Calculated properties

With r²SCAN+rVV10, we obtain for a surface S atom (bonded to H and Zn, and to Mo of the adsorbate; accepting an H bond from S, donating an H bond to S; 0.1 Å below the adsorbate-free surface's top heavy atom) beside intact adsorbed MoO2Cl2 on zinc-blende ZnS(110) with 1 H2S per top Zn (⅓ dissociated into SH and H) (coverage 0.82 per nm²) (remark: the surface is metastable, as it has a lower form) a length of the S–H bond of 1.35 angstrom, a length of the S–Zn bond of 2.33 angstrom, a surface–adsorbate S–Mo bond length of 2.66 angstrom, a H···S distance of the donated hydrogen bond of 2.69 angstrom and an accepted H-bond length (H···acceptor, S donor) of 2.49 angstrom.